According to r²SCAN, Ba<sub>2</sub>Pt<sub>6</sub>InSi (No. 12) has a V/N of 23 Å³ per atom. At the r²SCAN+rVV10 level, Y(NH<sub>3</sub>)(BH<sub>4</sub>)<sub>3</sub> (No. 36) shows a main component V<sub>zz</sub> of the EFG tensor at N of -6.15 ×10²¹ V/m², an asymmetry parameter of the electric field gradient at N of 0.11, a magnitude of C<sub>Q</sub>(N) of 3.04 MHz, a highest-frequency N NQR line of 2.36 MHz, a main component V<sub>zz</sub> of the EFG tensor at Y of -4.70 ×10²¹ V/m² and an asymmetry parameter of the electric field gradient at Y of 0.64. At the r²SCAN+rVV10 level, La<sub>6</sub>GeP<sub>2</sub>S<sub>3</sub> (No. 12) shows an imaginary part of the dielectric constant due to interband transitions at 0.5 eV of 3.4, an imaginary part of the dielectric constant due to interband transitions at 0.75 eV of 2.2, an imaginary part of the dielectric constant due to interband transitions at 1 eV of 2.4, an imaginary part of the dielectric constant due to interband transitions at 1.25 eV of 4.8, an imaginary part of the dielectric constant due to interband transitions at 1.5 eV of 5.3 and an imaginary part of the dielectric constant due to interband transitions at 2 eV of 4.0. At the r²SCAN + spin-orbit coupling level, Na2IrAgH6 (P-3m1) shows a spin splitting ΔE<sub>VB</sub> of 0.00 meV, a spin-splitting parameter α of the valence band of 0.00 eV Å, a spin splitting of the conduction band of 0.00 meV and a spin-splitting parameter α of the conduction band of 0.00 eV Å. At the r²SCAN level, ErHo₂Li₃Se₆ (C2/m) shows an electron effective mass m<sub>e</sub>* along the b direction of 0.40 m0, a conduction-band effective mass along a of 0.40 m0 and an electron effective mass perpendicular to the ab plane of 0.55 m0. At the r²SCAN level, Ta<sub>3</sub>VCr<sub>8</sub> (No. 156) shows a ħω_p of 3.01 eV, a √⟨v_F²⟩ of 2.38 ×10⁵ m/s, an electrical resistivity times electron MFP of 13.7 ×10⁻¹⁶ Ω m², a minimum unscreened plasma frequency of 2.96 eV, a ħω_p (max) of 3.11 eV and a ρ<sub>0λ</sub> along the best axis of 11.6 ×10⁻¹⁶ Ω m². According to r²SCAN, BaAm(PO<sub>4</sub>)<sub>2</sub> (No. 15) has an average partial charge on barium by Bader partitioning of 1.73 e, an average partial charge on americium by Bader partitioning of 2.51 e, an average partial charge on phosphorus by Bader partitioning of 3.87 e and an average partial charge on oxygen by Bader partitioning of -1.50 e. At the r²SCAN level, Li<sub>3</sub>CaZn<sub>8</sub> (No. 156) shows an imaginary part of the dielectric constant due to interband transitions at 3 eV of 8.3 and an imaginary part of the dielectric constant due to interband transitions at 5 eV of 3.1. At the r²SCAN level, Ni<sub>2</sub>Pt<sub>2</sub>Cu (No. 71) shows a R at λ = 450 nm of 63 %, a R at λ = 550 nm of 66 %, a R at λ = 633 nm of 70 % and a R at λ = 650 nm of 71 %. According to r²SCAN+U, Ag<sub>4</sub>NiF<sub>6</sub> (No. 128) has a Bader volume averaged over Ag sites of 17.6 Å³, a Bader volume averaged over Ni sites of 8.0 Å³ and a Bader volume averaged over F sites of 12.3 Å³. At the r²SCAN level, HfCrB<sub>2</sub> (No. 38) shows a shear modulus of 182 GPa, an E of 435 GPa, a Poisson ratio (ν) of 0.19, a crystallographic density D<sub>x</sub> of 9.97 g/cm³, a bulk modulus under hydrostatic loading of 237 GPa and an A^U of 0.21. At the r²SCAN level, SrAu4In (F-43m) shows a Re ε<sub>r</sub> at 633 nm wavelength of -12 and an imaginary part of the relative permittivity at 633 nm of 18.